alpha-quartz SiO<sub>2</sub> [P3<sub>2</sub>21], V<sub>O</sub>, total magnetization (μB): 0 for q = 0, 1 for q = -1; DD-r2SCAN (remark: the same atoms are lower as another defect; from an extrapolated curve; such values missed their lab check); energy released on relaxing charge state -1 from the equilibrium geometry of charge state 0 to its own: 1.98 eV; Huang–Rhys factor for lattice relaxation after the charge-state change 0 → -1, evaluated in charge state -1: 60
diamond-cubic Ge [Fd-3m], Hg on Ge's site, net spin 1 μB at charge -1 and 0 μB at charge -2; HSE06 (remark: such values missed their lab check); energy released on relaxing charge state -1 from the equilibrium geometry of charge state -2 to its own: 0.04 eV; Huang–Rhys factor for lattice relaxation after the charge-state change -2 → -1, evaluated in charge state -1: 3.4; effective phonon frequency ħΩ for charge state -1 in the -1/-2 configuration coordinate diagram: 12 meV; energy released on relaxing charge state -2 from the equilibrium geometry of charge state -1 to its own: 0.06 eV; Huang–Rhys factor for lattice relaxation after the charge-state change -1 → -2, evaluated in charge state -2: 4.1; effective phonon frequency ħΩ for charge state -2 in the -1/-2 configuration coordinate diagram: 14 meV
ZnGaInO<sub>4</sub> [P2/m], W<sub>In</sub>, cation-ordered structure, In site coordinated by 6 O, average distance 2.19 Å, total magnetic moment 0 μB for q = +3 and 1 μB for q = +2; r2SCAN (remark: such values missed their lab check); energy released on relaxing charge state +3 from the equilibrium geometry of charge state +2 to its own: 0.94 eV; Huang–Rhys factor for lattice relaxation after the charge-state change +2 → +3, evaluated in charge state +3: 45; effective phonon frequency ħΩ for charge state +3 in the +3/+2 configuration coordinate diagram: 17 meV; effective phonon frequency ħΩ for charge state +2 in the +3/+2 configuration coordinate diagram: 16 meV
beta-Si<sub>3</sub>N<sub>4</sub>, Ir<sub>Si</sub>, total magnetization (μB): 0 for q = +1, 1 for q = 0; HISS (remark: such values missed their lab check); energy released on relaxing charge state +1 from the equilibrium geometry of charge state 0 to its own: 0.80 eV; Huang–Rhys factor for lattice relaxation after the charge-state change 0 → +1, evaluated in charge state +1: 17; effective phonon frequency ħΩ for charge state +1 in the +1/0 configuration coordinate diagram: 39 meV; energy released on relaxing charge state 0 from the equilibrium geometry of charge state +1 to its own: 0.85 eV; Huang–Rhys factor for lattice relaxation after the charge-state change +1 → 0, evaluated in charge state 0: 17; effective phonon frequency ħΩ for charge state 0 in the +1/0 configuration coordinate diagram: 41 meV
monoclinic HfO2 [P21/c], Ca on Hf's site, net spin 0 μB at charge 0 and 1 μB at charge -1, in a metastable form at charge -1; HISS (remark: one charge is never the lowest (negative U); from an extrapolated curve; such values missed their lab check); energy released on relaxing charge state 0 from the equilibrium geometry of charge state -1 to its own: 3.53 eV
AlN, Cd<sub>Al</sub>, total magnetization (μB): 1 for q = 0, 0 for q = -1; HSE06 (remark: such values missed their lab check); energy released on relaxing charge state 0 from the equilibrium geometry of charge state -1 to its own: 0.53 eV; Huang–Rhys factor for lattice relaxation after the charge-state change -1 → 0, evaluated in charge state 0: 11; effective phonon frequency ħΩ for charge state 0 in the 0/-1 configuration coordinate diagram: 37 meV; energy released on relaxing charge state -1 from the equilibrium geometry of charge state 0 to its own: 0.61 eV; Huang–Rhys factor for lattice relaxation after the charge-state change 0 → -1, evaluated in charge state -1: 12; effective phonon frequency ħΩ for charge state -1 in the 0/-1 configuration coordinate diagram: 42 meV
Si, (As<sub>Si</sub>–C<sub>i</sub>) defect complex, total magnetization (μB): 1 for q = 0, 0 for q = -1; r2SCAN (remark: it has rearranged away from the named sites; such values missed their lab check); energy released on relaxing charge state 0 from the equilibrium geometry of charge state -1 to its own: 0.08 eV; Huang–Rhys factor for lattice relaxation after the charge-state change -1 → 0, evaluated in charge state 0: 2.5; effective phonon frequency ħΩ for charge state 0 in the 0/-1 configuration coordinate diagram: 31 meV; energy released on relaxing charge state -1 from the equilibrium geometry of charge state 0 to its own: 0.08 eV; Huang–Rhys factor for lattice relaxation after the charge-state change 0 → -1, evaluated in charge state -1: 2.4; effective phonon frequency ħΩ for charge state -1 in the 0/-1 configuration coordinate diagram: 31 meV
GaAs, As<sub>Ga</sub>, total magnetization (μB): 0 for q = +2, 1 for q = +1; HISS (remark: such values missed their lab check); energy released on relaxing charge state +2 from the equilibrium geometry of charge state +1 to its own: 0.18 eV; Huang–Rhys factor for lattice relaxation after the charge-state change +1 → +2, evaluated in charge state +2: 8.3; effective phonon frequency ħΩ for charge state +2 in the +2/+1 configuration coordinate diagram: 21 meV; energy released on relaxing charge state +1 from the equilibrium geometry of charge state +2 to its own: 0.18 eV; Huang–Rhys factor for lattice relaxation after the charge-state change +2 → +1, evaluated in charge state +1: 8.6; effective phonon frequency ħΩ for charge state +1 in the +2/+1 configuration coordinate diagram: 21 meV
zinc blende Si<sub>0.5</sub>Ge<sub>0.5</sub>, Y<sub>Si</sub>, ordered alloy, total magnetic moment 1 μB for q = 0 and 0 μB for q = -1; HISS (remark: such values missed their lab check); energy released on relaxing charge state 0 from the equilibrium geometry of charge state -1 to its own: 0.21 eV; Huang–Rhys factor for lattice relaxation after the charge-state change -1 → 0, evaluated in charge state 0: 27; effective phonon frequency ħΩ for charge state 0 in the 0/-1 configuration coordinate diagram: 8 meV; energy released on relaxing charge state -1 from the equilibrium geometry of charge state 0 to its own: 0.12 eV; Huang–Rhys factor for lattice relaxation after the charge-state change 0 → -1, evaluated in charge state -1: 11; effective phonon frequency ħΩ for charge state -1 in the 0/-1 configuration coordinate diagram: 10 meV
4H-SiC, C<sub>i</sub>, total magnetization (μB): 1 for q = -1, 0 for q = -2; r2SCAN (remark: such values missed their lab check); energy released on relaxing charge state -1 from the equilibrium geometry of charge state -2 to its own: 0.42 eV; Huang–Rhys factor for lattice relaxation after the charge-state change -2 → -1, evaluated in charge state -1: 7.1; effective phonon frequency ħΩ for charge state -1 in the -1/-2 configuration coordinate diagram: 52 meV; energy released on relaxing charge state -2 from the equilibrium geometry of charge state -1 to its own: 0.39 eV; Huang–Rhys factor for lattice relaxation after the charge-state change -1 → -2, evaluated in charge state -2: 6.1; effective phonon frequency ħΩ for charge state -2 in the -1/-2 configuration coordinate diagram: 57 meV
β-Ga<sub>2</sub>O<sub>3</sub> [C2/m], Ni<sub>Ga</sub>, Ga site with 6 O ligands, mean bond length 2.00 Å, net spin moment 1 μB when the charge is 0 and 2 μB when it is -1; HSE06 (remark: a lower electronic state was found; such values missed their lab check); energy released on relaxing charge state 0 from the equilibrium geometry of charge state -1 to its own: 1.10 eV; Huang–Rhys factor for lattice relaxation after the charge-state change -1 → 0, evaluated in charge state 0: 21; effective phonon frequency ħΩ for charge state 0 in the 0/-1 configuration coordinate diagram: 46 meV; energy released on relaxing charge state -1 from the equilibrium geometry of charge state 0 to its own: 1.20 eV; Huang–Rhys factor for lattice relaxation after the charge-state change 0 → -1, evaluated in charge state -1: 25; effective phonon frequency ħΩ for charge state -1 in the 0/-1 configuration coordinate diagram: 43 meV
γ-InSe [R3m], P<sub>i</sub>; DD-RSH-CAM (remark: a lower state may be missing; unreliable, as a larger cell changes the relaxation energy greatly; this method missed its lab check on levels); Franck-Condon shift d<sub>FC</sub> for capture of a hole by a center of charge -1: 0.31 eV; mean energy of the phonons coupled to hole capture by a centre of charge -1: 16 meV
α-Al<sub>2</sub>O<sub>3</sub> [R-3c], Br<sub>O</sub>, total magnetic moment 1 μB for q = +2 and 0 μB for q = +1, metastable configuration at q = +2; DD-r2SCAN (remark: one charge is never the lowest (negative U); such values missed their lab check); energy released on relaxing charge state +2 from the equilibrium geometry of charge state +1 to its own: 1.40 eV; energy released on relaxing charge state +1 from the equilibrium geometry of charge state +2 to its own: 2.40 eV
zinc-blende InP [F-43m], Li on In's site, net spin 1 μB at charge -1 and 0 μB at charge -2; HSE06 (remark: from an extrapolated curve; such values missed their lab check); energy released on relaxing charge state -1 from the equilibrium geometry of charge state -2 to its own: 0.22 eV; Huang–Rhys factor for lattice relaxation after the charge-state change -2 → -1, evaluated in charge state -1: 19
diamond (C), As<sub>C</sub>, total magnetization (μB): 0 for q = +1, 1 for q = 0; r2SCAN (remark: depends on the cell's size; such values missed their lab check); energy released on relaxing charge state +1 from the equilibrium geometry of charge state 0 to its own: 0.06 eV; Huang–Rhys factor for lattice relaxation after the charge-state change 0 → +1, evaluated in charge state +1: 1.0; effective phonon frequency ħΩ for charge state +1 in the +1/0 configuration coordinate diagram: 63 meV; energy released on relaxing charge state 0 from the equilibrium geometry of charge state +1 to its own: 0.04 eV; Huang–Rhys factor for lattice relaxation after the charge-state change +1 → 0, evaluated in charge state 0: 0.76; effective phonon frequency ħΩ for charge state 0 in the +1/0 configuration coordinate diagram: 50 meV
monoclinic ZrO2 [P21/c], Ge on Zr's site, net spin 0 μB at charge 0 and 1 μB at charge -1; HISS (remark: one charge is never the lowest (negative U); from an extrapolated curve; such values missed their lab check); energy released on relaxing charge state -1 from the equilibrium geometry of charge state 0 to its own: 2.07 eV; Huang–Rhys factor for lattice relaxation after the charge-state change 0 → -1, evaluated in charge state -1: 63
GaN, Ir<sub>i</sub>, total magnetic moment 0 μB for q = +3 and 1 μB for q = +2, metastable configuration at q = +2; HISS (remark: one charge is never the lowest (negative U); such values missed their lab check); energy released on relaxing charge state +3 from the equilibrium geometry of charge state +2 to its own: 1.19 eV; Huang–Rhys factor for lattice relaxation after the charge-state change +2 → +3, evaluated in charge state +3: 32; effective phonon frequency ħΩ for charge state +3 in the +3/+2 configuration coordinate diagram: 34 meV; energy released on relaxing charge state +2 from the equilibrium geometry of charge state +3 to its own: 1.11 eV; Huang–Rhys factor for lattice relaxation after the charge-state change +3 → +2, evaluated in charge state +2: 33; effective phonon frequency ħΩ for charge state +2 in the +3/+2 configuration coordinate diagram: 31 meV